Formula	Space group	Functional	Result
Sr₂Ag₂Sn₃	C2/m, monoclinic	r2SCAN	plasma energy ħω_p 3.83 eV; √⟨v_F²⟩ 5.72 ×10⁵ m/s; ρλ 21.3 ×10⁻¹⁶ Ω m²; minimum plasma energy ħω_p 3.70 eV; Drude plasma energy (maximum over directions) 3.97 eV; best-axis ρλ 19.7 ×10⁻¹⁶ Ω m²
La₂YIr₉	R3̄m, rhombohedral	r2SCAN	plasma energy ħω_p 2.96 eV; √⟨v_F²⟩ 2.81 ×10⁵ m/s; ρλ 17.0 ×10⁻¹⁶ Ω m²; minimum plasma energy ħω_p 2.88 eV; Drude plasma energy (maximum over directions) 3.12 eV; best-axis ρλ 16.5 ×10⁻¹⁶ Ω m²
Y₄PdGa₁₂	Im3̄m, cubic	r2SCAN	plasma energy ħω_p 3.54 eV; √⟨v_F²⟩ 6.35 ×10⁵ m/s; ρλ 27.0 ×10⁻¹⁶ Ω m²
VPt₁₂Sn₃	P4/mmm, tetragonal	r2SCAN	plasma energy ħω_p 2.37 eV; √⟨v_F²⟩ 2.95 ×10⁵ m/s; ρλ 28.2 ×10⁻¹⁶ Ω m²; minimum plasma energy ħω_p 1.74 eV; Drude plasma energy (maximum over directions) 2.62 eV; best-axis ρλ 23.7 ×10⁻¹⁶ Ω m²
Ba₄As	Cm, monoclinic	r2SCAN+rVV10	plasma energy ħω_p 1.03 eV; √⟨v_F²⟩ 2.34 ×10⁵ m/s; ρλ 117 ×10⁻¹⁶ Ω m²; minimum plasma energy ħω_p 0.94 eV; Drude plasma energy (maximum over directions) 1.13 eV; best-axis ρλ 98.3 ×10⁻¹⁶ Ω m²
germanium phosphide	P3̄m1, trigonal	r2SCAN+rVV10	plasma energy ħω_p 0.43 eV; √⟨v_F²⟩ 2.60 ×10⁵ m/s; ρλ 761 ×10⁻¹⁶ Ω m²; minimum plasma energy ħω_p 0.32 eV; Drude plasma energy (maximum over directions) 0.60 eV; best-axis ρλ 458 ×10⁻¹⁶ Ω m²
TiRhZn₂	Pmmn, orthorhombic	r2SCAN	plasma energy ħω_p 3.77 eV; √⟨v_F²⟩ 4.16 ×10⁵ m/s; ρλ 15.2 ×10⁻¹⁶ Ω m²; minimum plasma energy ħω_p 3.25 eV; Drude plasma energy (maximum over directions) 4.07 eV; best-axis ρλ 14.6 ×10⁻¹⁶ Ω m²
Sm2Pd2Pb	P4/mbm	r2SCAN	plasma energy ħω_p 3.99 eV; √⟨v_F²⟩ 5.34 ×10⁵ m/s; ρλ 17.6 ×10⁻¹⁶ Ω m²; minimum plasma energy ħω_p 3.44 eV; Drude plasma energy (maximum over directions) 4.91 eV; best-axis ρλ 13.7 ×10⁻¹⁶ Ω m²
SrY₂Ir₉	R3̄m, rhombohedral	r2SCAN	plasma energy ħω_p 3.05 eV; √⟨v_F²⟩ 2.65 ×10⁵ m/s; ρλ 15.4 ×10⁻¹⁶ Ω m²; minimum plasma energy ħω_p 3.00 eV; Drude plasma energy (maximum over directions) 3.07 eV; best-axis ρλ 15.2 ×10⁻¹⁶ Ω m²
TiMoS3	P21/m	r2SCAN	plasma energy ħω_p 2.46 eV; √⟨v_F²⟩ 3.32 ×10⁵ m/s; ρλ 28.5 ×10⁻¹⁶ Ω m²; minimum plasma energy ħω_p 2.00 eV; Drude plasma energy (maximum over directions) 2.70 eV; best-axis ρλ 24.3 ×10⁻¹⁶ Ω m²
MgRuAs	P6̄2m, hexagonal	r2SCAN	plasma energy ħω_p 2.89 eV; √⟨v_F²⟩ 4.30 ×10⁵ m/s; ρλ 26.8 ×10⁻¹⁶ Ω m²; minimum plasma energy ħω_p 1.90 eV; Drude plasma energy (maximum over directions) 4.21 eV; best-axis ρλ 12.9 ×10⁻¹⁶ Ω m²
LaY₂P₃	P3̄m1, trigonal	r2SCAN	plasma energy ħω_p 1.15 eV; √⟨v_F²⟩ 4.48 ×10⁵ m/s; ρλ 173 ×10⁻¹⁶ Ω m²